HSE06 predicts that Hf2Ge (100) (space group #140) (9.8 Å slab) has an electron work function of 2.88 eV. r2SCAN predicts that TlLa5Se3S (space group #8) has a near-Fermi-level density of states (DOS, window half-width ≈ 0.4 eV) of 0.463 states/eV per atom and a ΔE_mix vs. I4/m La5TlSe4 and I4/m La5TlS4 of 4.354 meV/atom.